Calculated properties

Calculations on a substitutional barium impurity at the hafnium site next to a substitutional titanium impurity at the hafnium site in monoclinic hafnia (space group P2₁/c) (charge -3, spin 1/2, about C1 symmetry, nucleus: O with 3 Hf at 2.13 to 2.23 Å and 1 Ti at 2.24 Å, 2.24 Å from the atom with the most spin) with PBEsol on HSE06 geometries yield an a_iso(¹⁷O) of -0.89 MHz, an axial component of the ¹⁷O hyperfine tensor, (A∥ − A_iso)/2 of -1.72 MHz, a ¹⁷O nuclear quadrupole coupling e²Qq/h of -0.41 MHz and an atomic spin population (Voronoi partitioning) of 0.019 electrons. With PBEsol on HSE06 geometries, we obtain for Ag on Hf's site in HfZrO4 (space group Pc) (polar orthorhombic phase, Hf and Zr in alternate (001) planes, charge 0, spin 1/2, about C1 symmetry, nucleus: O with 2 Hf at 2.10 to 2.14 Å, 1 Zr at 2.19 Å and 1 O at 2.20 Å, 2.2 Å from the atom with the most spin) an a_iso(¹⁷O) of -33.7 MHz, an axial component of the ¹⁷O hyperfine tensor, (A∥ − A_iso)/2 of -50.6 MHz, a ¹⁷O nuclear quadrupole coupling e²Qq/h of -4.04 MHz and an atomic spin population (Voronoi partitioning) of 0.325 electrons. Calculations on a substitutional germanium impurity at the aluminum site next to a substitutional yttrium impurity at the aluminum site in sapphire (aluminum oxide) (charge 0, spin 1/2, about C3 symmetry, nucleus: O with 4 Al at 1.86 to 2.00 Å, 4.73 Å from the atom with the most spin, mean of 3 alike) with PBEsol on HSE06 geometries (remark: this charge is never the stable one) yield an a_iso(¹⁷O) of -5.37 MHz, an axial component of the ¹⁷O hyperfine tensor, (A∥ − A_iso)/2 of -0.68 MHz, a ¹⁷O nuclear quadrupole coupling e²Qq/h of 2.35 MHz and an atomic spin population (Voronoi partitioning) of 0.005 electrons. Calculations on a substitutional aluminum impurity at the silicon site next to a substitutional sulfur impurity at the oxygen site in low quartz (silica) (charge +2, spin 1/2, about C1 symmetry, nucleus: O with 2 Si at 1.62 to 1.63 Å, 2.85 Å from the atom with the most spin) with DD-PBE0 on HSE06 geometries yield an a_iso(¹⁷O) of -13.5 MHz, an axial component of the ¹⁷O hyperfine tensor, (A∥ − A_iso)/2 of -3.87 MHz, a ¹⁷O nuclear quadrupole coupling e²Qq/h of -5.35 MHz and an atomic spin population (Voronoi partitioning) of 0.026 electrons. Calculations on a substitutional gallium impurity at the zirconium site next to a substitutional tantalum impurity at the zirconium site in monoclinic zirconium dioxide (charge -1, spin 1/2, about C1 symmetry, nucleus: O with 1 Ga at 2.07 Å, 2 Zr at 2.17 to 2.42 Å and 1 Ta at 2.22 Å, 2.22 Å from the atom with the most spin) with r2SCAN on HSE06 geometries (remark: in a test radical the isotropic part was over 25% off the all-electron value) yield an a_iso(¹⁷O) of -3.25 MHz and an axial component of the ¹⁷O hyperfine tensor, (A∥ − A_iso)/2 of -2.96 MHz. Calculations on a substitutional zinc impurity at the yttrium site in cubic yttria (charge +2, spin 3/2, on the Y site with 6 O at a mean 2.28 Å, about C3 symmetry, nucleus: O with 1 Zn at 1.94 Å and 3 Y at 2.30 to 2.36 Å, 2.91 Å from the atom with the most spin, mean of 3 alike) with PBEsol on HSE06 geometries (remark: a lower, rearranged state exists; the ground state is unsure) yield an a_iso(¹⁷O) of -1.19 MHz, an axial component of the ¹⁷O hyperfine tensor, (A∥ − A_iso)/2 of -3.56 MHz, a ¹⁷O nuclear quadrupole coupling e²Qq/h of -3.06 MHz and an atomic spin population (Voronoi partitioning) of 0.077 electrons. With PBEsol on HSE06 geometries, we obtain for a substitutional iron impurity at the gallium site next to a substitutional lithium impurity at the gallium site in beta-gallium(III) oxide (charge -1, spin 2, on the Ga site with 4 O at a mean 1.84 Å and the Ga site with 6 O at a mean 2.00 Å, about C1 symmetry, nucleus: O with 3 Ga at 1.86 to 2.07 Å and 1 Fe at 2.12 Å, 2.12 Å from the atom with the most spin) an a_iso(¹⁷O) of -11.2 MHz, an axial component of the ¹⁷O hyperfine tensor, (A∥ − A_iso)/2 of -2.90 MHz, a ¹⁷O nuclear quadrupole coupling e²Qq/h of -2.29 MHz and an atomic spin population (Voronoi partitioning) of 0.068 electrons.